Formula & Symmetry & Case & Method & Remark & Result \\
\hline
CuFePb & P4/nmm & - & DFT (PBEsol) & - & density ρ 11.17 g/cc; mean nearest-neighbour distance 2.598 angstrom; cell length a 3.817 angstrom; lattice constant c 6.664 angstrom; average of the 9 shortest interatomic distances from the Pb site 2.824 angstrom \\
Cl$_{4}$FNa$_{2}$Ti & P4/mmm & - & DFT (r2SCAN) & - & mean atomic volume 23.1 Å^3/atom \\
Ca3MgMo4O16 & C2 & +4.5% shear strain between [001] and [010] & DFT (PBEsol) & - & elastic strain energy -0.459 meV atom⁻¹; shearing stress -0.035 GPa \\
Co$_{5}$IrTaTi & Pmm2 & - & PET-OMat-S (machine-learned potential) & - & lowest ω$_{opt}$(Γ) (< 0 if imaginary) 117.3 1/cm \\
CaBi2O6 & P-31m & - & MACE-MPA-0 (machine-learned potential) & - & mean atomic volume 15.4 Å^3/atom \\
Sc2ZnSnN4 & Pm & - & DFT-LDA & doubtful: it includes the strain energy of another functional's geometry & formation energy per atom -1.06 eV per atom \\
Mg6SSe2Te3 & Pm & - & DFT (PBEsol) & - & density ρ 3.455 g/cc; mean nearest-neighbour distance 2.586 angstrom; cell length a 7.503 angstrom; unit-cell parameter b 4.345 angstrom; lattice constant c 10.60 angstrom; β (conventional cell) 90.61 ° \\
BaMgAg2As2O8 & P-3 & - & hybrid DFT (HSE06) & - & calculated lowest direct band-gap energy E$_{dir}$ 4.051 eV \\